{"compound": "Al monomer at an A step (square microfacet) on Os(0001)", "method": "transition-state theory on PBEsol with r2SCAN+rVV10's prefactor", "remark": "the same calculation in r2SCAN+rVV10 missed its lab check on barriers; only a scale, as the barrier is under 3 kT", "jump rate per path over the step edge to the lower terrace at 400 °C [s⁻¹]": 2.4e+11}